Computed values

Within harmonic transition-state theory on optB88-vdW//rev-vdW-DF2, cleavage of CH$_{3}$CH* into CH$_{3}$C* + H* on a D0₂₃ ZrAl$_{3}$(110) slab terminated by Al (remark: the same calculation in rev-vdW-DF2 missed its lab check on barriers) is found to have a log10 of the forward rate constant in s⁻¹ (200 °C) of 1.9, a log10 of the forward rate constant in s⁻¹ (300 °C) of 3.9, a log10 of the forward rate constant in s⁻¹ (400 °C) of 5.3 and a log10 of the backward rate constant in s⁻¹ (300 °C, per site at unit coverages) of 7.5.
A Ga atom (neighbours O at 1.82, 1.84, 1.85 and 1.88 Å; nearest metal Zn at 2.98 Å; 4.24 Å from the defect) at an O vacancy with one H 2.7 Å away (charge 0; as H on metal; the missing O was bonded to 1 In, 1 Ga and 2 Zn; the metals nearest to the vacant site are Ga at 1.7 Å, In at 2.0 Å, Zn at 2.8 Å, Zn at 3.0 Å and Zn at 3.0 Å) in a-In–Ga–Zn–O with cation ratio In:Ga:Zn = 3:1:2 was studied in HSE06 on r2SCAN geometries (remark: not checked against measurements; a learned potential made the glass; it may ionize in a larger cell; this method's Ga and In couplings were 30 to 70% too small in two measured radicals; the isotropic part lacks core polarization; this form is never the stable one in HSE06), where its isotropic ⁶⁹Ga hyperfine coupling equals 36.4 MHz, its principal ⁶⁹Ga hyperfine value (smallest in size) equals 34.7 MHz, its principal ⁶⁹Ga hyperfine value (middle in size) equals 35.3 MHz and its principal ⁶⁹Ga hyperfine value (largest in size) equals 39.1 MHz.
A Ga atom (bonded to 5 O; 3.13 Å from the defect) at interstitial H (charge -1; as H on metal; nearest metals Zn at 1.7 Å, Zn at 1.8 Å, Zn at 1.9 Å, Zn at 2.4 Å and Ga at 3.1 Å) in a-In–Ga–Zn–O with cation ratio In:Ga:Zn = 1:3:6 was studied in LAK on r2SCAN geometries (remark: such values missed their lab check; a learned potential made the glass; usually not the lowest form at this charge; includes a lasting rearrangement of the glass), where its quadrupole coupling C_Q of ⁷¹Ga equals 13.7 MHz.
Within r2SCAN on r2SCAN+rVV10 geometries, a surface Ir atom (bonded to 9 Ir, and to N of the adsorbate; 0.1 Å above the adsorbate-free surface's top heavy atom) beside reacted SiH2(NHtBu)2 (split into C8H20N2Si (on Ir) and 2 × H (on Ir)) on pristine iridium (111) substrate (adsorbate coverage of 0.63 per nm²) (remark: other products may be lower) is found to have a Bader charge of Ir (ground state) of 0.11 e and a Bader charge of Ir (with the core hole, counting its charge) of -0.05 e.
antipolar orthorhombic (Pbca) Hf0.75Zr0.25O2 with Si on 6.25% of the cation sites (stress-free, one quasi-random Hf23Zr7Si2O64 cell) was studied in HSE06 on r2SCAN+rVV10 geometries (remark: not checked against measurements), where its highest filled level relative to the polar Pca21 phase's (aligned at the anions) equals 0.14 eV and its lowest empty level relative to the polar Pca21 phase's (aligned at the anions) equals -0.37 eV.
A defect pair of an Y-for-Al substitution and an O self-interstitial in α-aluminum oxide (defect charge 0, C1 point symmetry) was studied in HSE06 at r2SCAN's lattice, where its bond length O-O (at the defect) equals 1.393 Å.
As on Ga's site at the Ga core of the Lomer edge dislocation in GaP in F-43m (Burgers vector 1/2⟨110⟩, line along ⟨110⟩, glide plane (001), core structure: 5/7 ring, one defect per 15.4 Å of line) was studied in HSE06 on r2SCAN geometries (remark: the same calculation in r2SCAN missed its lab check in Si; the crystal between the cell's cores is strongly sheared), where its binding energy to the dislocation (positive if they attract, charge 0) equals 1.76 eV.
Within r2SCAN, interstitial Ni in monoclinic hafnia in P2$_{1}$/c (total magnetic moment 0 μB for q = +2 and 1 μB for q = +1) (remark: the host also self-traps holes; such energies were too low in their lab check) is found to have a vertical emission energy if radiative (hole capture at charge +1) of 0.90 eV and a vertical photoionization energy (hole release from charge +2) of 3.27 eV.
A defect pair of an Al-for-Ga substitution and a Fe-for-Ga substitution in beta-gallium(III) oxide in C2/m (charge 0, spin 5/2, on the Ga site with 6 O at a mean 2.00 Å and the Ga site with 6 O at a mean 2.00 Å, about C1 symmetry, nucleus: O with 2 Ga at 1.87 to 2.01 Å, 1 Al at 2.00 Å and 1 Fe at 2.13 Å, 2.13 Å from the atom with the most spin) was studied in r2SCAN on HSE06 geometries (remark: in a test radical the isotropic part was over 25% off the all-electron value), where its isotropic ¹⁷O hyperfine coupling a equals -10.6 MHz and its axial ¹⁷O hyperfine coupling b (A∥ = a + 2b) equals -2.79 MHz.
Within binary-encounter-Bethe (BEB) theory on G0W0 levels//ωB97X-D3(BJ), gaseous IrCp(CO)(NMe3) (name: carbonyl(cyclopentadienyl)(trimethylamine)iridium) (remark: not checked against measurements) is found to have a peak total electron-impact ionization cross section of 36.4 Å² and an electron energy at the peak of the ionization cross section of 72 eV.
A defect pair of a C-for-O substitution and a Mg-for-Zr substitution in monoclinic zirconium dioxide (charge +1, spin 1/2, on the O site with 3 Zr at a mean 2.09 Å, about C1 symmetry, nucleus: Zr with 7 O at 2.10 to 2.20 Å, 3.36 Å from the atom with the most spin) was studied in HSE06 (remark: this charge is never the stable one; the isotropic part is numerically unsure by about 3 MHz; the isotropic part lacks core polarization), where its principal ⁹¹Zr hyperfine value (smallest in size) equals -7.59 MHz, its principal ⁹¹Zr hyperfine value (middle in size) equals -8.21 MHz and its principal ⁹¹Zr hyperfine value (largest in size) equals -11.9 MHz.
gaseous Ir(acac)(chd) (name: (acetylacetonato)(1,3-cyclohexadiene)iridium) was studied in G0W0@ωB97X-D3(BJ)//ωB97X-D3(BJ) (remark: not checked against measurements), where its binding energy of occupied level 19 (counted from the highest, with levels of like energy grouped) equals 16.3 eV, its binding energy of occupied level 20 (counted from the highest, with levels of like energy grouped) equals 16.5 eV, its binding energy of occupied level 21 (counted from the highest, with levels of like energy grouped) equals 17.1 eV, its binding energy of occupied level 22 (counted from the highest, with levels of like energy grouped) equals 17.6 eV, its binding energy of occupied level 23 (counted from the highest, with levels of like energy grouped) equals 19.2 eV and its binding energy of occupied level 24 (counted from the highest, with levels of like energy grouped) equals 19.4 eV.
Within HSE06, a Hg-for-Si substitution in 4H-silicon carbide (4H polytype, charge 0, spin 1, on the hexagonal site of Si, about Cs symmetry, nucleus: C with 3 Si at 1.84 to 1.85 Å and 1 Hg at 2.21 Å, with the most spin) is found to have an isotropic ¹³C hyperfine coupling a of 17.2 MHz, an axial ¹³C hyperfine coupling b (A∥ = a + 2b) of 19.3 MHz, a net spin on the atom (in its Voronoi cell) of 0.420 electrons, a net s spin on the atom (in its PAW sphere) of 0.012 electrons and a net p spin on the atom (in its PAW sphere) of 0.226 electrons.
2% biaxially compressed free-standing ML 2H-WSe$_{2}$ containing one Cl_Se defect was studied in HSE06 (remark: such sites, shapes and spins missed their lab check), where its net spin moment (charge +1) equals 0.0 μB, its distance from the Cl atom to its nearest neighbour, W (charge +1) equals 2.44 Å, its Bader charge of the Cl atom (charge +1) equals -0.57 e, its net spin moment (charge 0) equals 1 μB, its distance from the Cl atom to its nearest neighbour, W (charge 0) equals 2.47 Å and its Bader charge of the Cl atom (charge 0) equals -0.59 e.
A Hf atom (bonded to 4 O at 1.96 to 2.47 Å, 1 Cl at 2.95 Å, 1 Al at 2.99 Å and 1 Ti at 3.24 Å; bonded to the added Cl; 2.6 Å into the monoclinic HfO2(001) from the electrode's outer plane) at Cl on O's site (2.2 Å into the monoclinic HfO2(001) from the electrode's outer plane) in a stack of monoclinic-phase HfO$_{2}$(001) capacitor with Ti$_{3}$AlC(001) electrodes was studied in r2SCAN ΔSCF (remark: atoms' shifts narrowly missed their lab check; one small model of the interface; the stack's own moments are left out; a final state screened by an electron from the metal, up to 1 eV under the poorly screened one; the oxide's binding energies are probably too high), where its difference of the Hf 4f binding energy from that of gaseous HfF4 (the solid's counted from the Fermi level, and the gas's from the vacuum level) equals -8.99 eV.
the gas-phase protolysis SiHCl2CH3 + HCl → SiHCl3 + CH4 was studied in r2SCAN-D4//ωB97X-D3(BJ), where its reaction enthalpy at 298 K equals -83.8 kJ/mol.